Simulation summary

Within r²SCAN, the (10-12) face of ZrSb in P63/mmc, #194 is found to have a surface energy γ of 1.08 J m⁻².

Bi2Pb5S8 in Cmcm, #63 was studied in G₀W₀@r2SCAN (with r2SCAN's spin-orbit coupling added), where its computed E_g^dir (G0W0+SOC) equals 0.54 eV and its computed ΔE_g (direct minus fundamental, SOC-corrected G0W0) equals 0.00 eV.

Zr3HfN2 in Amm2, #38 was studied in r²SCAN, where its volume per atom equals 15.9 Å³ per atom.

Within r²SCAN, Cd2SiTe4 in I-4, #82 is found to have a volume per atom of 33.2 Å³ per atom.

Within RPBE, the (001) face of epsilon1-copper germanide (remark: on (001), next to Cu and Ge) is found to have a dissociation barrier of adsorbed O2 (RPBE) of 0.40 eV, an E_TS for O2 dissociation in RPBE of 0.02 eV and a DFT-RPBE energy of side-by-side O2 dissociation products of -2.32 eV.

Ga7Au12La2 in P-3, #147 was studied in r²SCAN, where its enthalpy of formation equals -0.44 eV atom⁻¹.

CdAg2SiS4 in I-42m, #121 was studied in r2SCAN+rVV10, where its incompressibility equals 68 GPa.

α-strontium cyanamide was studied in r2SCAN+rVV10, where its minimum CB to CB+1 separation ΔE_min around the CBM equals 0.36 eV, its effective electron mass m_n* in the direction of lowest mass equals 0.50 m0, its m*_e along the heaviest axis equals 0.93 m0, its magnitude of the exchange splitting of the conduction band edge equals 0.00 eV, its energy of the next band above the CBM at the same k-point, relative to the CBM equals 0.65 eV and its smallest energy separation to the next band among states near the valence band maximum equals 0.00 eV.

Within an optimally tuned hybrid with spin-orbit coupling, Cu2MgIn2S5 in Cm is found to have a computed E_gap of 1.46 eV.

Within evGW0, Pb9TiO11 in P4 is found to have a computed E_gap of 2.82 eV.

The (100) face of Bi2O5Te in Aem2, #39 was studied in r2SCAN+rVV10, where its surface energy γ equals 0.31 J m⁻².

NiGdO2 in C2/m, #12 was studied in r2SCAN+U, where its magnetization M equals 0.00 μB per atom.

ZnCu2SiTeSe3 in P1, #1 was studied in HSE, where its computed E_gap equals 1.76 eV.

AlZnAsSe in Pmm2, #25 was studied in r2SCAN+rVV10, where its D_calc equals 4.53 g/cm3, its energy relative to competing phases equals 38 meV per atom and its atomisation energy per atom equals 3.47 eV atom⁻¹.

Within r²SCAN, La2C in R-3m is found to have an enthalpy of formation of -0.22 eV atom⁻¹.

Within HSE, Sc2TeO6 in P321 is found to have a computed minimum direct band gap of 5.16 eV, a computed band gap with SOC of 5.05 eV, a D_calc of 4.90 g/cm3 and an energy relative to competing phases of -89 meV per atom.

BiAgRb2F6 in Fm-3m, #225 was studied in r2SCAN, over all directions, where its electron effective mass m* equals 0.76 m0.

Al53BiN54 in R3, #146 (non-spin-polarized) was studied in r²SCAN, where its D_calc equals 3.49 g/cm3 and its atomisation energy per atom equals 5.74 eV atom⁻¹.

Ba2SbH in P4/nmm, #129 was studied in r2SCAN+rVV10, where its m*_DOS,e equals 0.43 m0, its hole density-of-states effective mass equals 0.91 m0, its minimum CB to CB+1 separation ΔE_min around the CBM equals 0.00 eV, its effective electron mass m_n* in the direction of lowest mass equals 0.26 m0, its m*_e along the heaviest axis equals 1.62 m0 and its magnitude of the exchange splitting of the conduction band edge equals 0.00 eV.

BaSr2Au8Sn3 in C2/m was studied in r²SCAN, where its incompressibility equals 61 GPa.

Aluminum at the zinc position in chalcopyrite zinc silicon phosphide in I-42d, #122 was studied in the study of a defect (r2SCAN, against HSE06's band edges), where its defect formation enthalpy at mid-gap E_F under the growth conditions most favourable to the defect equals 0.02 eV.

Within r2SCAN+rVV10, KHgO3C3N3 in P21/c, #14 is found to have a shear modulus μ of 7.2 GPa and a Young modulus of 19.3 GPa.

Within r2SCAN+rVV10, vanadium disulfide (VS2) in R3m, #160 is found to have a volume per atom of 17.6 Å³ per atom.

Within the study of a defect (r2SCAN, against HSE06's band edges), interstitial zinc in SnMg2GeN4 in Pmn21, #31 is found to have a defect formation enthalpy at mid-gap E_F under the growth conditions most favourable to the defect of 2.68 eV and a formation energy of the interstitial with the Fermi level at midgap, referenced to the pure element of 2.62 eV.